Calculated properties

v2-sregTM predicts that a neutral silver antisite on the aluminum site in Al2AgZr2 (P4/mbm) (40 atoms/cell) has a density of states within about 0.4 eV of the Fermi energy of 0.526 states/eV per atom.
DFT-PBEsol predicts that the WVTaSi6 (100) surface (Fmm2) (thickness t = 9.1 Å) has a γ_surf of 2.37 J/m^2.